Compound  Symmetry  Case  Functional  Remark  Surface formation energy [J m⁻²]  experiment
Ruddlesden–Popper TiLaNaO₄ (1 0 0)  -  TiLaNaO4 termination above TiLaNaO4  r2SCAN meta-GGA  -  1.0  -
CaP4O11  P21/c  (010) surface, ending in O over O, O, O, P and P  r2SCAN meta-GGA  -  0.5  -
calcium chromium nitride Ca₃CrN₃  Cmcm  (0 1 0) face, Ca termination above Ca₂N₃  r2SCAN meta-GGA  The ionisation energy lies outside the usual range, so it may be wrong  0.8  -
TiO₂-II (1 1 0)  Pbcn  O termination above Ti  r2SCAN meta-GGA  -  1.2  TiO2 (rutile, P42/mnm): mean surface energy = 2.2 J/m² (surface enthalpy)
yttrium nickel silicide YNiSi₃  Cmmm  (0 1 0) face, 2 Si termination above Ni  r2SCAN meta-GGA  -  2.1  -
Sc₆Ni₅ intermetallic  Immm  (0 1 1) face, Sc termination above Ni and Sc  r2SCAN meta-GGA  -  1.5  -
Co2CrGa  Fm-3m  (110) surface, ending in Co2CrGa over Co2CrGa  r2SCAN meta-GGA  -  2.3  -
NiPdSi2  P21/m  (10-1) surface, ending in NiPd over Si  r2SCAN meta-GGA  -  1.6  -